Calculated properties

Within HISS, O-site C with added H close to the a-SiO2/a-InGaZnO4 interface (1.2 Å deep in a-SiO2, measured from interface 1) (remark: one site in one model; includes a wider rearrangement of the stack; an unsure charge correction; the passivant doesn't stay bonded at the defect; not checked against measurements) is found to have a binding energy with respect to atomic H (positive = exothermic binding) at EF = EV + Eg/2 of amorphous InGaZnO4 of 3.70 eV.

Within HSE06, H-containing P_Si complex near the SiO2/Si(001) interface (model no. 3) (in the silicon, 3.4 Å away from interface 1) (remark: one site in one model; not checked against measurements) is found to have a binding energy Eb referenced to an isolated H atom, positive for a bound state, with the defect charge unchanged at +1 of 1.10 eV, a binding energy Eb referenced to an isolated H atom, positive for a bound state, with the defect charge unchanged at 0 of 2.19 eV, an energy required to remove H as a free atom with EF at the top of the Si valence band of 1.64 eV, an energy gained on binding a free hydrogen atom when the Fermi level lies at silicon mid-gap of 1.68 eV and a BE relative to gas-phase atomic H (EC − EF = 0 in Si, positive = favorable binding) of 2.19 eV.

Within r2SCAN, O on C's site with added H near the interface of nitrided SiO2 on the polar faces of 4H-SiC (6.8 Å deep on the 4H-SiC side of interface 1, nitrided SiO2/Si-face 4H-SiC(0001)) (remark: one site in one model; the passivant doesn't stay bonded at the defect; not checked against measurements) is found to have a binding energy Eb referenced to an isolated H atom, positive for a bound state, with the defect charge unchanged at +1 of 2.26 eV, a binding energy Eb referenced to an isolated H atom, positive for a bound state, with the defect charge unchanged at 0 of 1.73 eV, a H binding energy Eb (vs. free atom, positive = bound, EF at the 4H-SiC VBM) of 0.71 eV, an energy gain on capture of a neutral H atom from vacuum (Fermi level at the centre of the 4H-SiC gap, positive if exothermic) of 2.01 eV and a hydrogen binding energy referenced to the isolated atom in the n-type limit (Fermi energy at the CBM of 4H-SiC, positive if favorable) of 1.73 eV.

a V_O–H complex near the o-Hf0.5Zr0.5O2(100)/a-SiO2 interface (offset 3.0 Å from interface no. 1 toward the interior of the orthorhombic Hf0.5Zr0.5O2) was studied in r2SCAN (remark: one site in one model; a nearby site is lower; a lower state of another sort isn't counted; the passivant doesn't stay bonded at the defect; not checked against measurements), where its binding energy Eb referenced to an isolated H atom, positive for a bound state, with the defect charge unchanged at +2 equals 0.98 eV.

Within HSE06, N on O's site with added H near the interface of amorphous SiO2 on β-Ga2O3(-201) (depth 3.1 Å in β-Ga2O3 (from interface 1)) (remark: one site in one model; not checked against measurements) is found to have a binding energy Eb referenced to an isolated H atom, positive for a bound state, with the defect charge unchanged at 0 of 4.40 eV, a binding energy (positive if bound) relative to a free H atom (Fermi level at mid-gap of β-Ga2O3) of 3.88 eV and a binding energy (positive if bound) relative to a free H atom (Fermi level at the CBM of β-Ga2O3) of 1.79 eV.

V_Si plus added H close to the interface between HfO2 and Si(001) (in the silicon, 3.1 Å away from interface 1 with HfO2, top (001) face) was studied in HSE06 (remark: one site in one model; includes a wider rearrangement of the stack; its rebonding leaves an atom further out short of a bond; the passivant doesn't stay bonded at the defect; its depth differs with its charge; not checked against measurements), where its energy required to remove H as a free atom with EF at the top of the Si valence band equals 3.35 eV and its energy gained on binding a free hydrogen atom when the Fermi level lies at silicon mid-gap equals 2.79 eV.

Within r2SCAN, oxygen-vacancy–hydrogen complex near the interface of an amorphous ZrO2 film on amorphous Al2O3 (5.4 Å deep in a-ZrO2, measured from interface 1) (remark: one site in one model; includes a wider rearrangement of the stack; its depth differs with its charge; not checked against measurements) is found to have a binding energy Eb referenced to an isolated H atom, positive for a bound state, with the defect charge unchanged at 0 of 3.13 eV and a detachment energy of hydrogen as a free atom when the Fermi level lies at the conduction band edge of amorphous ZrO2 of 3.63 eV.

Within HSE06, (V_N + H) near the interface of polar-oriented GaN with overlying Si3N4 (depth 1.4 Å in a-Si3N4 from interface 2 with the N face (000-1) of GaN) (remark: one site in one model; the passivant doesn't stay bonded at the defect; its depth differs with its charge; not checked against measurements) is found to have a binding energy with respect to free atomic hydrogen (positive if favorable) for a Fermi level at the GaN valence band edge of 5.75 eV and a H binding energy Eb (free-atom reference, positive if bound, EF at GaN midgap) of 4.14 eV.

Within HISS, O-site N with added H close to the a-Al2O3/a-InGaZnO4 interface (0.2 Å deep in a-InGaZnO4, measured from interface 1) (remark: one site in one model; includes a wider rearrangement of the stack; its depth differs with its charge; the passivant doesn't stay bonded at the defect; an unsure charge correction; not checked against measurements) is found to have a H binding energy with EF at the valence band edge of a-InGaZnO4 (free-atom reference, positive = bound) of 5.85 eV and a binding energy with respect to atomic H (positive = exothermic binding) at EF = EV + Eg/2 of amorphous InGaZnO4 of 4.07 eV.

Within HISS, a regular Ge-Ge bond with added H near the interface of GeO2 on Ge(001) (1.1 Å into the Ge from interface 1) (remark: one site in one model; the passivant doesn't stay bonded at the defect; the defect moves or rebonds away from this site; includes a wider rearrangement of the stack; not checked against measurements) is found to have a binding energy Eb referenced to an isolated H atom, positive for a bound state, with the defect charge unchanged at 0 of 2.00 eV, an energy gained on binding a free hydrogen atom when the Fermi level lies at germanium mid-gap of 2.20 eV and a BE relative to gas-phase atomic H (EC − EF = 0 in Ge, positive = favorable binding) of 2.66 eV.

oxygen-vacancy–hydrogen complex near the interface of an amorphous La2O3 film on amorphous SiO2 (2.4 Å deep in a-La2O3, measured from interface 1) was studied in HISS (remark: one site in one model; includes a wider rearrangement of the stack; not checked against measurements), where its binding energy Eb referenced to an isolated H atom, positive for a bound state, with the defect charge unchanged at -1 equals 3.37 eV.

Mg on Ga's site with added H near the interface of Al2O3 on GaN(0001) (Ga-face GaN(0001)/Al2O3, interface no. 1, 0.6 Å on the GaN side) was studied in HSE06 (remark: one site in one model; not checked against measurements), where its binding energy Eb referenced to an isolated H atom, positive for a bound state, with the defect charge unchanged at 0 equals 4.38 eV, its binding energy with respect to free atomic hydrogen (positive if favorable) for a Fermi level at the GaN valence band edge equals 4.21 eV, its H binding energy Eb (free-atom reference, positive if bound, EF at GaN midgap) equals 2.97 eV and its energy gain on capture of a neutral H atom from vacuum (Fermi level at the GaN conduction-band minimum, positive if exothermic) equals 1.36 eV.

an O dangling bond (backed by one Si) with added H near the interface of amorphous SiO2 on monolayer MoS2 (0.5 Å deep in a-SiO2, measured from interface 1) was studied in HISS (remark: one site in one model; includes a wider rearrangement of the stack; the defect moves or rebonds away from this site; a lower structure may be missing; the same calculation in HSE06 missed its lab check), where its binding energy Eb referenced to an isolated H atom, positive for a bound state, with the defect charge unchanged at 0 equals 5.41 eV and its Eb relative to an isolated H atom (positive if bound), EF at the valence-band maximum of monolayer MoS2 equals 4.09 eV.

Within HSE06, an As vacancy with added H near the Al2O3/As-terminated GaAs(001) interface (top interface Al2O3/GaAs(001) with As termination, no. 1, 0.7 Å on the GaAs side) (remark: one site in one model; the defect moves or rebonds away from this site; includes a wider rearrangement of the stack; its depth differs with its charge; not checked against measurements) is found to have a binding energy Eb referenced to an isolated H atom, positive for a bound state, with the defect charge unchanged at +1 of 2.17 eV, a binding energy Eb referenced to an isolated H atom, positive for a bound state, with the defect charge unchanged at 0 of 3.28 eV and a binding energy with respect to free atomic hydrogen (positive if favorable) for a Fermi level at the GaAs valence band edge of 3.28 eV.

Within HSE06, Fe on In's site with added H near the interface of amorphous HfO2 on amorphous In2O3 (3.0 Å into the amorphous In2O3 from interface 1) (remark: one site in one model; not checked against measurements) is found to have a binding energy Eb referenced to an isolated H atom, positive for a bound state, with the defect charge unchanged at +1 of 4.83 eV and a detachment energy of hydrogen as a free atom when the Fermi level lies at the conduction band edge of amorphous In2O3 of 4.10 eV.

Within HISS, a near-interface V_O–H defect in the Al2O3/In0.5Ga0.5As(110) stack (0.3 Å inside the amorphous Al2O3 layer, measured from interface 1 with the upper (110) face of In0.5Ga0.5As) (remark: one site in one model; includes a wider rearrangement of the stack; the passivant doesn't stay bonded at the defect; its depth differs with its charge; not checked against measurements) is found to have a H binding energy Eb (free-atom reference, positive if bound, EF at In0.5Ga0.5As midgap) of 2.76 eV and an energy gain on capture of a neutral H atom from vacuum (Fermi level at the In0.5Ga0.5As conduction-band minimum, positive if exothermic) of 2.34 eV.